## Sc3ZrIr2Rh2 [P4mm]
PET-OMAD-S (machine-learned potential) results
c44: 67.16 GPa
Poisson's ratio (Voigt–Reuss–Hill average): 0.382

## Mo2CrTiN4 [P-3m1]
BLYP results
electronic density of states near the Fermi level (within about 0.2 eV): 0.499 states/eV per atom

## TlRhCrO6 [P312]
SOGGA results
electronic density of states near the Fermi level (within about 0.2 eV): 0.498 states/eV per atom
maximum local spin moment: 1.009 Bohr magnetons

## Ca2CdO2I2 [C2/m]
PBEsol+D3(BJ) results
electron effective mass: 0.33 m0

## MnNb2Se6 [C2/m]
rVV10 results
remark: not the ground state
cell parameter a: 12.82 Å
lattice parameter b: 3.437 Å
unit-cell parameter c: 10.55 Å
density: 5.784 g/cm^3
avg. NN distance rNN: 2.537 Å
lattice angle β of the conventional cell: 118.1 °

## Mg6BiSbN [F-43m]
SG4 results
electronic density of states near the Fermi level (within about 0.2 eV): 0.411 states/eV per atom

## NbCu2 [P6/mmm]
TPSS results
V/N: 13.5 Å^3/atom

## orthorhombic zinc tin nitride [Pna2_1]
PBEsol results
V/N: 13.4 Å^3/atom

## Pb2Zr3O8 [C2/m]
r2SCAN results
formation energy from the elements: -2.94 eV/atom

## USn [Pm-3m]
HSE06 results
electronic density of states near the Fermi level (within about 0.2 eV): 0.816 states/eV per atom
spin polarization near the Fermi level: 49.45 %
maximum local spin moment: 2.807 Bohr magnetons

## cubic perovskite barium titanium oxide, under 16 GPa pressure
r2SCAN results
cell parameter a: 3.899 Å
density: 6.534 g/cm^3
avg. NN distance rNN: 2.111 Å
shortest O–X distance (X in the first shell): 1.949 Å
largest O–ligand distance in the first coordination shell: 1.949 Å
volume strain εV: -7.234 %
experimental value: BaTiO3 (E2_1 (perovskite type), Pm-3m) at ambient pressure: a = 3.98 Å (listed as cubic, diffraction); BaTiO3 (cubic perovskite, Pm-3m) at ambient pressure: density 6 g/cm³

## RhCo3Ni2Al6 [I4/mmm]
PBEsol results
V/N: 11.8 Å^3/atom

## BaSrGa6AlIn [Imm2]
r2SCAN results
largest In–ligand distance in the first coordination shell: 2.795 Å

## Cu7Ag [P-6m2], -1.5% (10-10) biaxial strain
r2SCAN results
electronic density of states near the Fermi level (within about 0.2 eV): 0.317 states/eV per atom
strain energy per atom: 3.647 meV per atom
average in-plane normal stress (+ tensile, − compressive): -3.143 GPa

## BaGdS2 [R-3m], -2.4% biaxial strain in the (0001) plane
PBEsol results
cell parameter a: 3.991 Å
unit-cell parameter c: 21.54 Å
density: 6.012 g/cm^3
avg. NN distance rNN: 2.850 Å
shortest Gd–X distance (X in the first shell): 2.773 Å
largest Gd–ligand distance in the first coordination shell: 2.773 Å

## Mg2SiS4 [P-3m1], under uniaxial strain of +1% in the [11-20] direction
SCAN+rVV10 results
theoretical minimum direct energy gap: 2.753 eV